Task: estimate the vdW-DF-C09 result for substitutional arsenic on the germanium site (AsGe) (site 4 of 4) in Si₃Ge₂Sn in P3m1 (1 in 12).
Answer: theoretical HOMO-LUMO energy gap ΔEHL 0.000 eV

Q: What does GGA-PBE give for Ga₂In₂P₃As in R3m?
A: The volume is 24 Å³/atom.

Q: What does GGA-PBEsol give for ZrTa2C3 in P-3m1?
A: The N(E) within ~0.4 eV of EF is 0.292 states/eV per atom.

Task: estimate the PBEsol+D3(BJ) result for the (010) facet of GeSi₃O₈ in Cmmm (9.1 Å film).
Answer: conduction band minimum below the vacuum level 5.6 eV

Q: What does DFT-LDA give for I substituting for S (4-fold site) in Co9S8 in I4/mmm (1 in 16)?
A: The N(E) within ~0.4 eV of EF is 0.492 states/eV per atom.

Task: estimate the GGA-PBE result for AlGaInP₃ in Imm2.
Answer: harmonic mean of the directional hole effective masses 0.227 mₑ, Voigt–Reuss–Hill shear modulus 41.72 GPa and VRH Young's modulus 105.0 GPa

Q: What does GGA-PBE give for AlGa₂InP₄ in Amm2?
A: The electron effective mass m* is 0.25 mₑ.

Q: What does GGA-PBE give for the (001) facet of W₃Ge₂Si₄ in C2/m (4.5 Å film)?
A: The electron work function is 4.8 eV.